Computed values

Compound & Space group & System & Functional & Remark & Result \\
\hline
bare rutile-phase TiO$_{2}$ (110) substrate & - & surface Ti atom (bonded to 5 O, and to O of the adsorbate; 1.0 Å below the adsorbate-free surface's top heavy atom) beside the adsorbed product of the step H2O → OH* + H* (H2O dissociates at a bond to H), adsorption density 0.87 nm⁻² & HSE06 ΔSCF on r²SCAN+rVV10 geometries & the product may have lower forms; less sure, as electrons probably drifted into a level that the hole pulls down; less sure for a transition metal in a compound & core-level Ti 2p3/2 binding-energy shift (relative to the substrate's own line) 0.29 eV \\
unpassivated, adsorbate-free Ge(001) surface, 2×1 & - & reaction Si2H6(g) → Si2H5* + H* (dissociative adsorption) at neighbouring atoms of two dimers in one row (bare Ge and bare Ge), 2.56 nm² supercell & r²SCAN+rVV10 & - & length of the new Si-Ge bond in the product 2.39 Å; length of the new H-Ge bond in the product 1.55 Å \\
monoclinic HfO$_{2}$ & P2$_{1}$/c, monoclinic & carbon-lanthanum pair ($\mathrm{C_{O}}$–$\mathrm{La_{Hf}}$), O sublattice position coordinated by 4 Hf atoms, mean separation 2.20 Å, total spin magnetization 0 μB (charge state -1), 1 μB (charge state -2), metastable state of the -2 defect & DD-r²SCAN & a lower electronic state was found; the host also self-traps holes; such values missed their lab check & vertical emission energy if radiative (hole capture at charge -2) 2.18 eV \\
amorphous SiO2 with 2.1 OSiMe3 and 2.1 OH per nm² & - & surface C atom (bonded to 3 H, and to C of the adsorbate; 0.2 Å above the adsorbate-free surface's top heavy atom) beside reacted MeCHO (turned into C3H7O (with CH3 from the slab, on Si)), coverage 0.69 per nm² & PBEsol ΔSCF on r²SCAN+rVV10 geometries & its lab check passed, but had no case like this; one small patch, and a learned potential made the glass; the surface is metastable, as it has a lower form; other products may be lower & core-level C 1s binding energy (from the vacuum level of the adsorbate-free surface, calibrated to one measured line) 289.33 eV \\
reaction SiH3N(CH3)2* → N(CH3)2* + SiH3* on Si-terminated IrSi(011) (axes b < a < c) precovered with 19.1 Ir per nm² & - & supercell area of 1.57 nm² & harmonic transition-state theory on optB88-vdW//rev-vdW-DF2 & the same calculation in rev-vdW-DF2 missed its lab check on clean surfaces' barriers; it may split as it lands; only an estimate, as no saddle converged; may be too fast, as any rise to the separated fragments isn't counted; a reactant or product has no intact minimum; further bonds break past the saddle & log10 of the forward rate constant in s⁻¹ (200 °C) 9.8; log10 of the forward rate constant in s⁻¹ (300 °C) 10.2; log10 of the forward rate constant in s⁻¹ (400 °C) 10.5 \\
tetragonal PbTiO3 & P4mm & Nb on Pb's site & hybrid DFT (HSE06) & a further charge may be stable & highest stable charge 3 e; lowest stable charge 0.00 e \\
amorphous In-Ga-Zn-O (In:Ga:Zn = 3:2:1) & - & O atom (neighbours Ga at 1.84 Å (which has 4 O), In at 2.04 Å (6 O), In at 2.28 Å (6 O)), non-defective cell, melt-quench realization 1, spectrum broadened by 1 eV, photon energies calibrated using the experimental ZnO peak & r²SCAN with a full core hole & such values missed their lab check; a learned potential made the glass & onset of the O K-edge absorption (where the cross-section reaches 0.25 Mb) 531.70 eV; centroid of the O K-edge absorption (over 528 to 548 eV) 538.19 eV; peak energy of the O K-edge absorption (1st of 2 peaks) 534.3 eV; peak energy of the O K-edge absorption (2nd of 2 peaks) 537.9 eV \\
one F atom replacing one O atom in a-InGaZnO$_{4}$ at a reduced density of 5.53 g/cm³ & - & fourfold O site in the pristine host, with Ga at 1.87 Å and In at 2.11, 2.24 and 2.42 Å & HISS & a learned potential made the glass; not checked against measurements; one site in one model; includes a lasting rearrangement of the glass & Fermi level, counted upwards from the conduction band minimum, at which the ion takes two electrons and parts into a neutral O vacancy and a distant ion (charge +1) 0.24 eV \\
reaction Rh(CH2CHCHCH2)(Cp)* → Rh(Cp)* + CH2CHCHCH2* on Rh(211) precovered with 7.9 O per nm² & - & supercell area of 1.78 nm² & harmonic transition-state theory on RPBE//rev-vdW-DF2 & the surface itself rearranges; the layer rearranges into a higher form than its reference, and a lower one may exist; only an estimate, as no saddle converged; may be too fast, as any rise to the separated fragments isn't counted; the reactant is unbound in this method, so this means little & log10 of the forward rate constant in s⁻¹ (200 °C) 10.7; log10 of the forward rate constant in s⁻¹ (300 °C) 11.2; log10 of the forward rate constant in s⁻¹ (400 °C) 11.5 \\
zinc-blende GaAs & F-43m & Mo on Ga's site, net spin 1 μB at charge 0 and 0 μB at charge -1 & DD-r²SCAN & the spin is unsure & mass-weighted displacement ΔQ between the charge states (0/-1) 1.03 amu^½ Å; largest displacement of an atom between the charge states (0/-1) 0.04 Å \\
amorphous Ga$_{2}$O$_{3}$ (a-Ga$_{2}$O$_{3}$) & - & Ga atom (bonded to 4 O; 3.11 Å from the defect) at an O vacancy (charge +2; the missing O was bonded to 4 Ga; nearest metals Ga at 2.1 Å, Ga at 2.1 Å, Ga at 2.3 Å, Ga at 2.4 Å and Ga at 3.1 Å) & DFT (r2SCAN) & such values missed their lab check; a learned potential made the glass & quadrupole coupling C_Q of ⁷¹Ga 22.1 MHz; field-gradient asymmetry η 0.29 \\
gaseous YEt(NH2) & - & name: amido(ethyl)yttrium & ωB97M-V//ωB97X-D3(BJ) & not checked against measurements & adiabatic electron affinity 0.83 eV \\
sapphire (Al$_{2}$O$_{3}$) & - & hafnium interstitial defect ($\mathrm{Hf_{i}}$), in the most stable geometry along its diffusion pathway & DFT (r2SCAN) & not checked against measurements & relaxation volume (charge +2, Fermi level at the valence band top) 28.5 Å³; relaxation volume (charge +2, Fermi level at the conduction band bottom) 44.4 Å³ \\
Zr-O bond breaking by Cl⁻(aq) in ZrO$_{2}$ modeled as a Zr(OH)$_{3}$-OZr(OH)$_{3}$ cluster & - & 3 additional explicit waters, etchant concentration 1 mol/L, via initial coordination of the entering group to the metal & ωB97M-V/C-PCM//B3LYP-D4 & this method missed its lab check; includes the metal's uptake of water; the metal may hold too few waters; forms with a further bridge, which can be much lower, were left out & Gibbs energy of the first transition state relative to the separated reactants (Zr-Cl forms, 25 °C) -92.9 kJ/mol \\
vapor-phase BCl$_{3}$ addition to WOF$_{4}$ producing W(BCl$_{2}$O)ClF$_{4}$ & - & - & PBE0-D3(BJ)//ωB97X-D3(BJ) & not checked against measurements & activation enthalpy at 298 K (from separated reactants, singlet path) 50.9 kJ/mol \\
aqueous [Sb(C10H13N2O8)] & - & roughly square pyramidal, singlet, ligand bound by 2 amine N and 3 carboxyl O, protonated at carboxyl O; ligand, in any protonation state: ethylenediaminetetraacetate & B3LYP-D4/C-PCM with no outer waters & - & highest harmonic wavenumber 3686 cm-1 \\
amorphous In-Ga-Zn oxide (In:Ga:Zn = 2:1:2) & - & O atom (of a hydroxyl; neighbours Zn at 2.03 Å (which has 4 O), In at 2.15 Å (6 O), In at 2.29 Å (6 O); H at 1.011 Å; 1.01 Å from the defect) at interstitial H (charge +1; as a hydroxyl; nearest metals In at 2.6 Å, Zn at 2.7 Å, In at 2.7 Å, Ga at 2.7 Å and In at 3.0 Å), 1 eV broadening, energy scale calibrated to ZnO's measured peak & LAK with a full core hole on r²SCAN geometries & such values missed their lab check; a learned potential made the glass & onset of the O K-edge absorption (where the cross-section reaches 0.25 Mb) 533.66 eV; centroid of the O K-edge absorption (over 528 to 548 eV) 539.36 eV; peak energy of the O K-edge absorption (1st of 2 peaks) 535.8 eV; peak energy of the O K-edge absorption (2nd of 2 peaks) 539.6 eV \\
ferroelectric SrBi$_{2}$Ta$_{2}$O$_{9}$ & - & cadmium at the strontium position ($\mathrm{Cd_{Sr}}$) & r²SCAN with HSE06 band edges & a further charge may be stable & only stable charge 0.00 e \\
reactant complex of the gas-phase abstraction MoO2(acac)2 + CH3 → MoO2(CH3C(O)CHC(CH2)O)(acac) + CH4 & - & doublet; acac: acetylacetonate & PW6B95-D3(BJ)//ωB97X-D3(BJ) & not checked against measurements & enthalpy at 298 K relative to the separated reactants -8.1 kJ/mol \\
sinoite (Si$_{2}$N$_{2}$O) & - & manganese at the silicon position ($\mathrm{Mn_{Si}}$), charge +1, spin 1, about C1 symmetry, nucleus: N with 1 Mn at 1.75 Å and 2 Si at 1.75 to 1.77 Å, 1.75 Å from the atom with the most spin & hybrid DFT (HSE06) & - & net p spin on the atom (in its PAW sphere) -0.028 electrons \\
Mo(110) (clean) & - & band of the umbrella of CH3 bonded to C (mixed with the antisymmetric deformation of CH3 bonded to C; the lower in wavenumber of 2 such; 2 modes per cell) at the reacting site after the step ZnEt2 → ZnEt* + Et*, 1.1 nm² surface cell & DFT (PBEsol) & not checked against measurements; the product may have lower forms & infrared intensity (per cell, field normal to the surface) 6.1 km/mol \\
reaction Co(iPr-amd)2* → Co(iPr-amd)* + iPr-amd* on Si-terminated CoSi2(111) precovered with 6.1 Co per nm² & - & 1.49 nm² cell, iPr-amd: N,N'-diisopropylacetamidinate & rev-vdW-DF2 & this method missed its lab check on clean surfaces' barriers; the clean surface was searched harder than the layer; DFT didn't follow the whole path; it binds differently on the clean surface & energy of the transition state less that on the clean surface, both relative to the gas -1.21 eV \\
SF$_{6}$ on clean β-Si$_{3}$N$_{4}$(0001) & - & coverage 0.67 per nm², reacted: split into SF2 (on N) and 4 × F (on Si), 4 S-F bonds opened & r²SCAN+rVV10 & not checked against measurements; the surface is metastable, as it has a lower form; other products may be lower & reactive adsorption energy from the gas (negative if exothermic) -13.29 eV \\
hexagonal La$_{2}$O$_{3}$ & - & iron at the lanthanum position ($\mathrm{Fe_{La}}$), total spin moment of 7 μB in the +2 charge state and 6 μB in the +1 charge state & HISS & the host itself traps this carrier about as well; this method missed its lab check & transition level above valence band (+2/+1) 1.13 eV; transition level below conduction band (+2/+1) 4.76 eV \\